At the ωB97M-V//r2SCAN+rVV10 level, the reaction Hf(CF3COO)* + 3 F* → Hf vacancy + HfF3(CF3COO)(g) at a top Hf atom (originally bonded to 6 F; already out on the surface, 6.3 Å from its lattice site) on fluorinated (-111)-oriented slab of monoclinic HfO2 with 18.3 × 10¹⁴ fluorine atoms per cm² (on a reconstructed surface, cell area 1.31 nm²) (remark: not checked against measurements; the surface has many rebuilt forms, and lower ones may exist; the surface is metastable, as it has a lower form) shows a desorption energy of the etch product of 3.23 eV.